According to PBEsol, the band of the bend of CH bonded to two C (mixed with the C-C stretch of CH bonded to two C; the highest in wavenumber of 7 such; one mode per cell) at the reacting site after the step Si-H* + CoCp2 → Si-C5H5* + CoH(C5H5) on Si(100)-(2×1):H with one H bonded to each Si of every dimer (1.2 nm² cell) (remark: the product may have lower forms) has a harm. freq. of 1369 cm⁻¹.
According to HSE06 on r²SCAN geometries, an O atom (bonded to 2 In and 2 Zn; 3.56 Å from the defect) at interstitial H (charge -1; as a hydroxyl; nearest metals In at 2.3 Å, In at 2.5 Å, Zn at 2.5 Å, Zn at 2.6 Å and Zn at 2.7 Å) in amorphous InGaZnO_x (In/Ga/Zn molar ratio 2/1/3) (remark: such values missed their lab check; a learned potential made the glass; metals trap two of the electrons, and in HSE06 such forms are almost never as stable as charge +1) has a ¹⁷O QCC (C_Q) of 3.32 MHz.
At the HSE06 level, a substitutional Co impurity at the Ti site in anatase (titanium(IV) oxide) (charge +1, spin 1, about Cs symmetry, nucleus: Co with 6 O at 1.77 to 1.94 Å, part of the defect and with the most spin) (remark: a lower, rearranged state exists) shows a site spin magnetisation (Voronoi-cell integration) of 0.946 electrons, a p-orbital spin population in the atom's PAW sphere of 0.004 electrons and an atomic d spin population ρ_d (PAW sphere) of 0.923 electrons.
According to RPBE, an individual Al ad-atom on Al(111) whose topmost layer has one in four atoms replaced by Mn (remark: the same calculation in r2SCAN+rVV10 missed its lab check on metal adatoms; the adatom is metastable, as it's lower once it enters or rearranges the surface; the adatom is partly embedded, or the surface buckles under it; the added element's arrangement is assumed) has an energy of adsorption from the free atom (negative for stable adsorption) of -2.732 eV.
According to DD-PBE0 on HSE06 geometries, the Sn–vacancy pair in C (carbon) (space group Fd-3m) (charge -1, spin 1/2, about C2h symmetry, nucleus: C with 4 C at 1.51 to 1.55 Å, 1.51 Å from the atom with the most spin, mean of 4 alike) has an isotropic ¹³C hyperfine coupling constant of -6.88 MHz, a dipolar ¹³C hyperfine coupling constant T (A∥ = a_iso + 2T) of 0.51 MHz and a site spin magnetisation (Voronoi-cell integration) of -0.001 electrons.
According to HSE06, interstitial H at the interfaces of SiO2 on both polar surfaces of Al0.25Ga0.75N (3.6 Å into the amorphous SiO2 from interface 1, the metal face, (0001), of Al0.25Ga0.75N against SiO2, bonded to 1 O at charge +1, bonded to 1 Si at charge -1, Fermi level at the VBM of Al0.25Ga0.75N, against H2 molecules) (remark: one site in one model; the defect moves or rebonds away from this site; not converged with the cell's size; not checked against measurements) has an E_form(q = 0) of 2.22 eV and an E_form(q = -1) of 3.64 eV.
According to HISS, a Ga dangling bond with three N back-bonds plus an added H atom near the interface between Si3N4 and the polar faces of GaN (0.6 Å into the GaN from interface 1, the Ga face, (0001), of GaN against Si3N4) (remark: one site in one model; a lower structure may be missing; not checked against measurements) has a binding energy relative to an isolated H atom with the Fermi level at midgap of GaN (positive = bound) of 2.48 eV.
At the r²SCAN on r²SCAN+rVV10 geometries level, hexagonal 2H-MoSe2 (P63/mmc) with Se sites 1% occupied by Sb (3.2×10²⁰ dopants/cm³) (bulk layered crystal, periodic array of neutral dopants, at the undoped r2SCAN+rVV10 lattice) (remark: not checked against measurements) shows a Δ(E_V − E_F) due to SOC for the undoped host with rigid bands at the same hole concentration p of 0.001 eV.
According to r²SCAN+rVV10, a surface F atom (bonded to Al, and to Mo of the adsorbate; 0.1 Å below the adsorbate-free surface's top heavy atom) beside intact adsorbed MoO2Cl2 on AlN(0001), with three F for every four top Al atoms (coverage 1.00 per nm²) (remark: the slab has an unscreened polarization field; a bond of the surface opens) has a d_F-Al of 1.73 angstrom and a F–Mo bond length to the adsorbate of 2.27 angstrom.
At the rev-vdW-DF2 level, AlH(CH3)Cl adsorbed on the Al/Ru termination of RuAl(110) (remark: this method missed its lab check) shows an adsorption energy E_ads (negative = bound) of -2.92 eV and a formation energy (reference phases: Al(s), CH4(g), HCl(g), H2(g)) of -2.94 eV.
At the rev-vdW-DF2 level, MoBr4 adsorbed on Mo(110) precovered with 10.7 NH per nm² (1.12 nm² cell) (remark: an adsorbed state may be short-lived) shows a shortest adsorbate-surface Mo-Mo bond length of 2.64 angstrom, a nearest-neighbour Br_ads–Mo_surf distance of 2.65 angstrom and a max. Mo-Br bond length (adsorbate) of 2.83 angstrom.
According to optB88-vdW//rev-vdW-DF2, the reaction Al(C2H5)* + H* → Al* + C2H6* on Al-terminated D023-ZrAl3(110) (remark: this method puts whole depositions too far uphill) has an energy change of the surface reaction, each species adsorbed on its own of -0.06 eV.
At the PBEsol on r²SCAN geometries level, one impact of a neutral 25 eV Ne atom on HfO2(-111) (monoclinic, fluorinated, 18.3 F/nm²) (incident along the normal, aimed at a point 0.1 Å from the highest Hf atom, on a line that passes 0.54 Å from F 1.8 Å above the top and 0.10 Å from Hf at the top, slab at 0 K, at the moment of the greatest force on the projectile) (remark: not checked against measurements; one trajectory, not a mean) shows a potential energy V (zero for the slab at rest with the projectile far away) of 10.14 eV.
According to r²SCAN+rVV10, the reaction O-H* + O-Zr(C5H5)(NMe2)2* → (O)2Zr(C5H5)(NMe2)* + HNMe2 (later ligand exchange; following O-H* + ZrCp(NMe2)3 → O-Zr(C5H5)(NMe2)2* + HNMe2; the grafted Zr is bonded to two O of the surface) on a-InGaZnO4 surface, OH coverage 6.9 nm⁻² (1.16 nm² cell) (remark: this method missed its lab check on barriers; a higher saddle may lie on the way; may be largely strain; one patch of a glass that a learned potential made; the path ends above the lowest product, and the step's own rise may be far lower) has an overall activation energy, largest rise from any state to a later one, with desorption included of 1.56 eV.
At the r2SCAN level, a substitutional Al impurity at the Si site neighboring a substitutional B impurity at the C site in 4H-carborundum (4H polytype, charge +4, C3v symmetry, local vibrational mode: the highest of 2, mostly of atoms other than the defect's B, 2-fold degenerate, in a phonon gap) shows a mode KE fraction on one C (1.78 Å from defect B) of 0.17, a mode KE fraction on one C (1.77 Å from defect B) of 0.13, a mode KE fraction on one C (1.76 Å from defect B) of 0.12, a modal KE fraction (nearby C, maximum of 4 values) of 0.07, a fractional contribution of a nearby carbon atom to the kinetic energy of the mode (2nd highest of 4 such contributions) of 0.06 and a modal KE fraction (nearby C, 3rd highest value of 4) of 0.05.
At the HSE06-D3(BJ)//r²SCAN+rVV10 level, the ligand transfer F* + AlH(CH3)2 → H* + AlF(CH3)2, which hands H to a top La atom (originally bonded to 9 F) on LaF3 surface with (0001) orientation (1.33 nm² cell) (remark: not checked against measurements) shows a binding energy of the reactant on the surface before reaction (negative if bound) of -1.87 eV.
According to RPBE on rescaled r²SCAN geometries, a free-standing [110] nanowire (d = 1.36 nm) of ScAl (space group Pm-3m) (36 atoms per repeat, as Al18Sc18, 300 K, current along the wire) (remark: not checked against measurements; functionals differ widely on its moments) has a conductance in the ballistic limit of 4.09 G₀, a ballistic conductance per unit cross-sectional area of 0.214 ×10¹⁵ S/m², a bulk-normalized ballistic conductance per area of 0.552, a conductivity relative to bulk at the same constant relaxation time of 0.194 and a G↑/(G↑ + G↓) in the ballistic limit (↑ = majority spin) of 54 %.
At the PBEsol level, the Ga impurity on the (111) surface of Cu (copper) (space group Fm-3m) (unreconstructed, with the A step (close-packed, with a square microfacet), on the vicinal (557) surface with terraces 12.4 Å wide, one Ga per 7.6 Å of step, with Ga in place of a top-layer Cu atom in the terrace's middle) shows a height h above the ideal (unrelaxed) terrace of 0.17 angstrom and a shortest Ga-Cu interatomic distance of 2.51 angstrom.
According to harmonic transition-state theory on RPBE//rev-vdW-DF2, the TaCl4–Cl bond-breaking step TaCl5* → TaCl4* + Cl* on Si-terminated TaSi2(10-12) with 6.5 CH3 nm⁻² preadsorbed (1.53 nm² cell) (remark: the surface itself rearranges; the layer rearranges into a higher form than its reference, and a lower one may exist; getting through the layer probably has a higher barrier; no saddle, and the path may rise further; may be too fast, as any rise to the separated fragments isn't counted) has a log10 of the reactive sticking coefficient at 300 °C, neglecting site blocking by the layer of -33.9.
According to PBEsol on r²SCAN geometries, Nb migration by the vacancy mechanism in HfB2 (space group P6/mmm) (on Hf's site, paired with a vacancy of Hf) (remark: not checked against measurements; may not be converged with the cell's size) has a solute–vacancy binding enthalpy at 0 K (positive when the pair is bound) of 0.32 eV.
According to r2SCAN, a substitutional Na impurity at the Cu site neighboring a H interstitial defect in cuprite dicopper oxide (charge +1, C1 symmetry, atom: the defect's H, with 1 O and 1 Na as neighbours) (remark: the structure may be metastable in r2SCAN) has an ω_E (stiffest axis, all other atoms clamped) of 3268 cm⁻¹, a second-highest vibrational wavenumber from the single-atom partial Hessian (all other atoms frozen) of 835 cm⁻¹ and a single-atom vibrational frequency in the softest direction with all other atoms frozen of 686 cm⁻¹.
According to r²SCAN+rVV10, SiH2Cl2 adsorbed on the hydroxylated (1-102) surface of α-Al2O3 carrying 4.1 terminal and 4.1 bridging OH per nm² (coverage 0.82 per nm², intact) (remark: not checked against measurements; at best metastable, as a reacted form is lower in r2SCAN+rVV10) has an adsorption energy (negative if bound) of -1.63 eV.
According to HSEsol, Ca on Ga's site next to Sn on Ga's site in β-Ga2O3 (space group C2/m) (in its lowest form at each charge) (remark: not checked against measurements) has a lowest eigenvalue of the elastic dipole tensor in charge state 0 (positive for lattice expansion) of 19.0 eV, a middle principal value of the elastic dipole tensor P_ij at q = 0 (positive = expands the crystal) of 19.7 eV and a largest principal value of the elastic dipole tensor in charge state 0 (positive for lattice expansion) of 24.4 eV.
At the HSE06 level, a substitutional Mg impurity at the Si site neighboring a substitutional P impurity at the Si site in beta-trisilicon tetranitride (charge +1, spin 1, about C1 symmetry, nucleus: Si with 4 N at 1.72 to 1.74 Å, 1.74 Å from the atom with the most spin) shows a site spin magnetisation (Voronoi-cell integration) of 0.002 electrons, an integrated s spin density inside the atomic PAW sphere of -0.003 electrons, a p-orbital spin population in the atom's PAW sphere of -0.008 electrons and an atomic d spin population ρ_d (PAW sphere) of 0.007 electrons.
At the HSE06 level, near-interface N_O in an a-Al2O3/a-InGa3Zn2O8 stack (5.2 Å into the amorphous Al2O3 from interface 1, at a site bonded to 4 Al, Fermi level at the VBM of amorphous InGa3Zn2O8, against N2 molecules and O2 molecules) (remark: one site in one model; not converged with the cell's size; not checked against measurements) shows an E_form(q = +1) of 3.45 eV.
According to ωB97M-V//ωB97X-D3(BJ), an intermediate of the gas-phase addition Nb((CH3)3CN)(N(CH3)2)3 + BCl3 → Nb(BCl2NC(CH3)3)(N(CH3)2)3Cl (singlet, with both the old and the new bonds) (remark: not checked against measurements) has a H(298 K) − ΣH(free reactants, 298 K) of -137.9 kJ mol⁻¹.
According to r2SCAN, an O atom (bonded to 2 Ga and 1 Zn; 3.17 Å from the defect) (the lower in coupling of 2 such) at an O vacancy (charge +2; the missing O was bonded to 2 Ga and 1 Zn; nearest metals Ga at 1.9 Å, Zn at 2.0 Å, Ga at 2.7 Å, Ga at 3.3 Å and Zn at 3.4 Å) in amorphous oxide of Ga and Zn in the atomic ratio 1:1 (remark: such values missed their lab check; a learned potential made the glass) has a ¹⁷O QCC (C_Q) of 5.27 MHz and an EFG tensor asymmetry of 0.13.
According to transition-state theory on r²SCAN+rVV10, one Xe atom in amorphous phase of GeSe2 (at one cell's bottleneck, in a ring of 10 Ge and 10 Se atoms, centred 2.48 Å from the nearest atom of the undisturbed glass, closest contact Xe to Se 3.20 Å) (remark: not checked against measurements; a learned potential made the glass; the top is approximate, as no saddle converged; uncertain by an order of magnitude or more; a real film may be far more permeable) has a decadic logarithm of the gas permeability coefficient in mol·m⁻¹·s⁻¹·Pa⁻¹ for that cell at infinite dilution and 25 °C of -29.7, a decadic logarithm of the gas permeability coefficient in mol·m⁻¹·s⁻¹·Pa⁻¹ for that cell at infinite dilution and 200 °C of -24.0 and a decadic logarithm of the gas permeability coefficient in mol·m⁻¹·s⁻¹·Pa⁻¹ for that cell at infinite dilution and 400 °C of -21.1.
At the harmonic transition-state theory on r²SCAN+rVV10//rev-vdW-DF2 level, the reaction cyclo[C(CHCHO)CHCHCHCH]* + O* → cyclo[C(CHCO)CHCHCHCH]* + OH* on Rh(100) (remark: the same calculation in rev-vdW-DF2 missed its lab check on barriers) shows a log10 of the site-normalized forward rate constant in s⁻¹ at unit coverages, 200 °C of 0.9, a log10 of the site-normalized forward rate constant in s⁻¹ at unit coverages, 300 °C of 2.9, a log10 of the site-normalized forward rate constant in s⁻¹ at unit coverages, 400 °C of 4.3 and a log10 k_b (s⁻¹ per site, unit coverages) at 300 °C of 2.1.
At the HSE06 on r²SCAN geometries level, a Ga atom (bonded to 4 O; 3.11 Å from the defect) at an O vacancy (charge +2; the missing O was bonded to 1 Ga and 3 Zn; nearest metals Zn at 2.2 Å, Ga at 2.3 Å, Zn at 2.5 Å, Zn at 2.6 Å and Ga at 3.1 Å) in amorphous InGaZnO_x (In/Ga/Zn molar ratio 1/3/6) (remark: such values missed their lab check; a learned potential made the glass; includes a lasting rearrangement of the glass) shows a C_Q (e²qQ/h) of ⁷¹Ga of -19.0 MHz.
At the r²SCAN+rVV10 level, single Ar atom on free-standing 1H-MoS2 (monolayer), two S vacancies, one per face, at the shortest possible distance (in its physisorption well) shows a net magnetic moment of 0.00 Bohr magnetons.
At the G0W0@ωB97X-D3(BJ)//ωB97X-D3(BJ) level, gaseous Hf(CF3)(OMe)3 (name: trimethoxo(trifluoromethyl)hafnium) (remark: not checked against measurements) shows a vertical ionization energy from occupied level 13 (counted from the HOMO, degenerate levels as one) of 22.0 eV, a vertical ionization energy from occupied level 14 (counted from the HOMO, degenerate levels as one) of 22.3 eV, a vertical ionization energy from occupied level 15 (counted from the HOMO, degenerate levels as one) of 30.5 eV, a vertical ionization energy from occupied level 16 (counted from the HOMO, degenerate levels as one) of 36.7 eV and a vertical ionization energy from occupied level 17 (counted from the HOMO, degenerate levels as one) of 39.1 eV.